TPSS gives ZrN2O6F2 (space group P-3m1) a calculated energy gap of 2.75 eV. r²SCAN gives the lanthanum silver cadmium antimonide LaAgCdSb2 (space group P3m1) (at 1 GPa) a calculated energy gap of 0.47 eV. HISS gives Li4CuNCl2 (space group Immm) a calculated energy gap of 2.89 eV. r2SCAN+SOC predicts that the Sr-Mg-Al compound SrMgAl4 (space group P6/mmm) has a calculated energy gap of 0.00 eV. BLYP gives the barium platinum fluoride BaPtF (space group R-3m) a calculated energy gap of 0.43 eV. r2SCAN+rVV10 predicts that the cesium lead oxide Cs2Pb2O3 (space group I2_13) has a calculated energy gap of 1.99 eV. MN12-SX predicts that the magnesium zinc telluride MgZn2Te3 (space group P31m) has a calculated energy gap of 2.21 eV. LDA gives Cu2TeCl6 (space group R-3) a calculated energy gap of 1.56 eV. PBEsol gives the barium lead strontium oxide BaPb2SrO4 (space group Cmmm) a calculated energy gap of 0.33 eV. HSE06 gives In4Si3GeO14 (space group Pm) a calculated energy gap of 3.91 eV. HSE06 predicts that the titanium osmium phosphide TiOsP (space group P-62m) has a calculated energy gap of 0.00 eV. As measured, it has a band gap of 0 eV (C22 (Fe2P type), a metal, no gap). LDA gives Ga3P2As (space group Pmn21) a calculated energy gap of 1.19 eV. HSE06 gives AlGa3Te4 (space group Pm-3m) a calculated energy gap of 0.00 eV. r2SCAN+rVV10 predicts that Sr2YScNi4Zn2 (space group C222) (fixed Sr2YScPt4Zn2 cell) has a calculated energy gap of 0.00 eV. DD-r2SCANH predicts that the sodium magnesium copper selenide NaMgCuSe2 (space group P2/c) has a calculated energy gap of 3.82 eV. r2SCAN+rVV10 predicts that Ga3NO3 (space group R-3m) has a calculated energy gap of 2.46 eV. r2SCAN+rVV10 predicts that the radium aluminum indium telluride RaAlInTe4 (space group I222) (+2.4% strain along the [100] axis, no transverse cell relaxation) has a calculated energy gap of 1.57 eV. DD-RSH-CAM gives SrLa2Te2F4 (space group I4/mmm) (fixed SrLa2Se2F4 cell) a calculated energy gap of 1.37 eV. r2SCAN+SOC predicts that the Ba-Zn-Pt-Au compound BaZn2PtAu (space group I4mm) has a calculated energy gap of 0.00 eV. LDA predicts that AgBC4N4 (space group P-43m) has a calculated energy gap of 4.26 eV. BEEF-vdW gives BAl3P3As (space group Pmm2) a calculated energy gap of 0.98 eV. DSH+SOC gives Li2HgSiSe2Te2 (space group Fmm2) (shear strain of +2.4% between the [010] and [100] directions) a calculated energy gap of 1.62 eV. B1WC gives stannite Cu2CdSnS4 a calculated energy gap of 1.11 eV. When it is measured, the band gap is 1.24 eV (stannite, 300 K, direct, average or recommended value). HSE06 predicts that the tin lead silicide SnPb2Si (space group R3m) has a calculated energy gap of 0.00 eV.